Formula & Space group & Case & Functional & Remark & Result \\
\hline
TaVN & P3m1 & - & PBEsol & without LO-TO splitting & highest-frequency Γ mode without LO–TO splitting 590 cm⁻¹ \\
KInSbH & R3m & neutral Sb vacancy, 52-atom cell, from the pure elements & PBEsol & - & E$_f$ 2.00 eV \\
Ba2LaTaO6 & R-3 & Mg substituting for Ba, 1 in 6 & HSE06 & - & substitution energy E$_{sub}$ 2.05 eV \\
Mg6Ag2Ga & P-3m1 & neutral Mg vacancy (next to 3 Ag, 1 Ga and 10 Mg), 36-atom cell & LDA & - & near-Fermi-level density of states (DOS, window half-width ≈ 0.4 eV) 0.297 states/eV per atom \\
ordered Mg$_{0.5}$Hg$_{0.5}$S & I$\bar{4}$2d & V$_{Hg}^{0}$ center, 40-atom host supercell & PBEsol & doubtful: the moment doesn't fit the electron count, so bands are partly filled on this k-mesh & calculated largest energy gap near the Fermi level 1.329 eV; calculated ε(lowest unoccupied) − ε(highest occupied) 0.000 eV \\
ZrPtSSe$_3$ & Pm & nanosheet, 3-layer-thick film & sX-LDA & - & calculated smallest direct gap 0.674 eV \\
Mo3Co & Pm-3n & - & PBEsol+DMFT & - & largest paramagnetic-state d-shell local moment at long times 0.489 μB; largest unscreened (instantaneous) d-shell local moment 1.761 μB \\
Ba$_3$Ag$_5$ & - & slab cut parallel to the (110) plane, approx. thickness 9 Å, La instead of the outermost Ba & PBEsol & - & calculated energy gap 0.00 eV \\